Within ωB97M-V//ωB97X-D3(BJ), the gas-phase reaction HfCl4 + cyclo[NHSiH2NHSiH2] → Hf(cyclo[NSiH2NHSiH2])Cl3 + HCl (second reactant: a molecular model of a silazane ring of two Si; surface modeled: silicon nitride) is found to have a κ_Eck at 100 °C for the highest-lying TS of 1, a κ_Eck at 200 °C for the highest-lying TS of 1, a κ_Eck at 300 °C for the highest-lying TS of 1 and a κ_Eck at 400 °C for the highest-lying TS of 1. the gas-phase protolysis MoH2Cp2 + HCOOH → MoH(HCOO)Cp2 + H2 was studied in ωB97M-V//ωB97X-D3(BJ), where its κ_Eck at 100 °C for the highest-lying TS equals 1.2, its κ_Eck at 200 °C for the highest-lying TS equals 1.1, its κ_Eck at 300 °C for the highest-lying TS equals 1.1 and its κ_Eck at 400 °C for the highest-lying TS equals 1.1. Within ωB97M-V//ωB97X-D3(BJ), the gas-phase protolysis Ni(CH2CHCH2)2 + N2H4 → Ni(CH2CHCH2)(NH2NH) + CH3CHCH2 is found to have a κ_Eck at 100 °C for the highest-lying TS of 2.9, a κ_Eck at 200 °C for the highest-lying TS of 1.9, a κ_Eck at 300 °C for the highest-lying TS of 1.5 and a κ_Eck at 400 °C for the highest-lying TS of 1.4. the protonolysis reaction NbF5(g) + HCOOH(g) → Nb(HCOO)F4(g) + HF(g) was studied in ωB97M-V//ωB97X-D3(BJ), where its κ_Eck at 100 °C for the highest-lying TS equals 1, its κ_Eck at 200 °C for the highest-lying TS equals 1, its κ_Eck at 300 °C for the highest-lying TS equals 1 and its κ_Eck at 400 °C for the highest-lying TS equals 1. the gas-phase reaction HfCl4 + C6H5OH → Hf(OC6H5)Cl3 + HCl (second reactant: a molecular model of a phenolic hydroxyl; surface modeled: an oxidised carbon mask, or a resist) was studied in ωB97M-V//ωB97X-D3(BJ), where its κ_Eck at 100 °C for the highest-lying TS equals 1.2, its κ_Eck at 200 °C for the highest-lying TS equals 1.1, its κ_Eck at 300 °C for the highest-lying TS equals 1.1 and its κ_Eck at 400 °C for the highest-lying TS equals 1.1. Within ωB97M-V//ωB97X-D3(BJ), the abstraction reaction WCl6 + H → WCl5 + HCl in the gas phase is found to have a κ_Eck at 100 °C for the highest-lying TS of 1.2, a κ_Eck at 200 °C for the highest-lying TS of 1.1, a κ_Eck at 300 °C for the highest-lying TS of 1.1 and a κ_Eck at 400 °C for the highest-lying TS of 1.1. Within ωB97M-V//ωB97X-D3(BJ), the gas-phase abstraction Rh(cod)Cp + CH3 → Rh(cyclo[CH2CH2CHCHCH2CHCHCH])Cp + CH4 (cod: 1,5-cyclooctadiene) is found to have a κ_Eck at 100 °C for the highest-lying TS of 5.6, a κ_Eck at 200 °C for the highest-lying TS of 2.8, a κ_Eck at 300 °C for the highest-lying TS of 2 and a κ_Eck at 400 °C for the highest-lying TS of 1.6. the gas-phase ligand exchange Ru(dmpd)2 + Al(CH3)3 → Ru(dmpd)(CH3) + Al(dmpd)(CH3)2 (dmpd: 2,4-dimethylpentadienyl) was studied in ωB97M-V//ωB97X-D3(BJ), where its κ_Eck at 100 °C for the highest-lying TS equals 1, its κ_Eck at 200 °C for the highest-lying TS equals 1, its κ_Eck at 300 °C for the highest-lying TS equals 1 and its κ_Eck at 400 °C for the highest-lying TS equals 1. the gas-phase silylation SiBr4 + SiH4 → SiH3SiBr3 + HBr was studied in ωB97M-V//ωB97X-D3(BJ), where its κ_Eck at 100 °C for the highest-lying TS equals 1.7, its κ_Eck at 200 °C for the highest-lying TS equals 1.4, its κ_Eck at 300 °C for the highest-lying TS equals 1.2 and its κ_Eck at 400 °C for the highest-lying TS equals 1.2. Within ωB97M-V//ωB97X-D3(BJ), the gas-phase ligand exchange Pt(MeCp)(CH3)3 + AlH3 → PtH(CH3)3 + AlH2(MeCp) is found to have a κ_Eck at 100 °C for the highest-lying TS of 1, a κ_Eck at 200 °C for the highest-lying TS of 1, a κ_Eck at 300 °C for the highest-lying TS of 1 and a κ_Eck at 400 °C for the highest-lying TS of 1. Within ωB97M-V//ωB97X-D3(BJ), the gas-phase oxidative addition NbCp(CO)3 + SiH4 → NbH(SiH3)Cp(CO)3 is found to have a κ_Eck at 100 °C for the highest-lying TS of 1, a κ_Eck at 200 °C for the highest-lying TS of 1, a κ_Eck at 300 °C for the highest-lying TS of 1 and a κ_Eck at 400 °C for the highest-lying TS of 1. the gas-phase ligand exchange Rh(CH2CHCH2)3 + SiH2I2 → Rh(CH2CHCH2)2I + SiH2ICH2CHCH2 was studied in ωB97M-V//ωB97X-D3(BJ), where its κ_Eck at 100 °C for the highest-lying TS equals 1, its κ_Eck at 200 °C for the highest-lying TS equals 1, its κ_Eck at 300 °C for the highest-lying TS equals 1 and its κ_Eck at 400 °C for the highest-lying TS equals 1.